{"formula": "Ba2SrTi3O9", "sg": "Cmmm, orthorhombic", "case": "uniaxial strain ε = -1.2% along [100]", "xc": "r2SCAN", "V/N [Å^3/atom]": 12}
{"formula": "ordered W0.5Mo0.5O3", "sg": "P21, monoclinic", "case": "ε_biax = -2% in the (001) plane", "xc": "PBEsol", "V/N [Å^3/atom]": 14}
{"formula": "GaIn3N4", "sg": "P3m1", "xc": "LDA", "V/N [Å^3/atom]": 14}
{"formula": "RbScRu2O6", "sg": "I-42m, tetragonal", "xc": "PBEsol", "V/N [Å^3/atom]": 11}